LiCaGaAs₂ in P3m1, No. 156 by HSE06 => theoretical lowest direct bandgap 0.204 eV
InGaMgO₄(112̄0) in R3m, No. 160, 5.0-Å-thick slab by PBE => theoretical lowest direct bandgap 1.626 eV
elemental silicon(111), slab thickness 12.6 Å, H-passivated by r2SCAN => valence band maximum below the vacuum level 4.90 eV
anatase hafnium dioxide(110), 4.2-Å-thick slab by HSE06@PBE => conduction band minimum below the vacuum level 2.17 eV [lab value: HfO2 (phase not stated): electron affinity = 2.5 eV]
Si₆Ge₅Sn in P1, No. 1, neutral Si vacancy (site 4 of 6), simulation box of 24 atoms by GFN1-xTB (tight binding) => theoretical energy gap between occupied and unoccupied states 0.000 eV
scandium orthoaluminate(112̄0) in R3̄, No. 148, 10.0-Å-thick slab by PBE => conduction band minimum below the vacuum level 2.68 eV
YScInN₃ in Imm2, No. 44 by PBE (remark: without LO-TO splitting) => highest-frequency Γ mode without LO–TO splitting 516 cm⁻¹
SnSiGe2 in P3m1 by rev-vdW-DF2 => theoretical electronic band gap 0.00 eV
CoPd₃Ni₂(100) in C2/m, No. 12, 19.2-Å-thick slab by EAM (force field) => specific surface energy 1.48 J/m2
Ta₂WCo₉(0001) in R3̄m, No. 166, 6.1-Å-thick slab by PBEsol => density of states within about 0.2 eV of the Fermi energy 1.496 states/eV per atom
molybdenum mononitride in P6₃/mmc, No. 194 by PET-OMat-S (machine-learned potential) => enthalpy of formation -0.48 eV atom⁻¹ [lab value: MoN (phase not stated): formation enthalpy = -70 kJ/mol, or -0.363 eV/atom]
ordered Sc₀.₅Al₀.₅N(112̄0) in R3̄m, No. 166, 7.6-Å-thick slab by HSE06 => theoretical lowest direct bandgap 1.614 eV
Ti₂FeCo₂Ga in Cmcm, No. 63 by r2SCAN (remark: doubtful) => net spin moment 0.52 Bohr magnetons per atom
YAl₂N₃ in Pmmm, No. 47 by LDA (remark: doubtful: it includes the strain energy of another functional's geometry) => enthalpy of formation -1.45 eV atom⁻¹
ordered NiSb₀.₅As₀.₅(112̄0) in P6̄m2, No. 187, 11.3-Å-thick slab by PBEsol => density of states within about 0.2 eV of the Fermi energy 0.599 states/eV per atom
CoNiRu in Imm2, (010) surface, 3.5 Å film by PBEsol => specific surface energy 3.13 J/m2
NbVO₅(010) in Cm, No. 8, 9.3-Å-thick slab by RPBE => valence band maximum below the vacuum level 6.33 eV
PbSnSTe(112̄0) in R3m, No. 160, 8.8-Å-thick slab by HSE06@PBE => valence band maximum below the vacuum level 4.86 eV
InGaO₃ in R32, No. 155, neutral H in an interstitial position, 40-site supercell, all Δμ = 0 relative to the elemental phases by SevenNet-0 (machine-learned potential) => defect formation enthalpy ΔHf 0.40 eV
aluminium antimonide, neutral Al vacancy in a sheet, simulation box of 36 atoms by WC => density of states within about 0.4 eV of the Fermi energy 0.494 states/eV per atom
Cu2Sb-type MnAlGe in P4/nmm, (100) surface, 9.6 Å film by PBEsol => net spin moment 0.75 Bohr magnetons per atom
TaTe4 in P4/mcc, (110) surface, 18.4 Å film by r2SCAN => vacuum work function 3.94 eV
ordered GaAs₀.₄Sb₀.₆(112̄0) in R3m, No. 160, 4.2-Å-thick slab by PBE => conduction band minimum below the vacuum level 3.69 eV
Pb2ZrTiO6 in P4mm, Bi substituting for Ti, 1 in 4 by LDA (remark: doubtful: the moment doesn't fit the electron count, so bands are partly filled on this k-mesh) => total magnetization of the cell 0.777 μ_B, maximum local spin moment 0.158 μ_B
NbMo(110) in Pm3̄m, No. 221, 13.7-Å-thick slab by RPBE => density of states within about 0.2 eV of the Fermi energy 0.820 states/eV per atom
CoNiIrSi₆ in Imm2, No. 44 by LDA => mean atomic volume 13.4 A^3/atom
CdZn₅Se₅Te in Cm, No. 8, neutral Te-on-Zn antisite defect (site 2 of 5), simulation box of 36 atoms by PBEsol => theoretical energy gap between occupied and unoccupied states 0.281 eV
Heusler VMn₂Al(110) in Fm3̄m, No. 225, 8.1-Å-thick slab by PBE (remark: doubtful) => vacuum work function 4.49 eV
monoclinic germanium monoarsenide, two-dimensional (2D) nanosheet, number of layers: 2 by rev-vdW-DF2 => valence band maximum below the vacuum level 4.98 eV
ScIn₃C₃(112̄0) in P6̄m2, No. 187, 5.7-Å-thick slab by PBEsol => specific surface energy 1.13 J/m2
GeSc₂S₄ in I4̄m2, No. 119 by PBE => volumetric mass density 3.310 g/cm3, average distance from each atom to its closest neighbor 2.560 Å, a-axis lattice constant 5.269 Å, unit-cell edge length c 10.51 Å, avg. distance from S to its 4 NNs 2.623 Å
HfZrSn4S12, sheet by HSEsol => theoretical electronic band gap 1.82 eV